Calculated properties

Calculations on VWC2 in Pmm2 with PBEsol (remark: without LO-TO splitting) yield a highest Γ-point phonon frequency of 649 cm^-1.
Calculations on In2GaAlS6 in P-6m2 with PBEsol yield an elastic constant C33 of 152.5 GPa, an elastic constant C44 of 40.05 GPa, a Voigt-Reuss-Hill Poisson ratio ν_VRH of 0.338, a polycrystalline longitudinal elastic wave velocity v_l of 5.428 km/s, a speed of sound (shear waves, polycrystal) of 2.685 km/s and a Debye temperature from elastic constants of 327.1 K.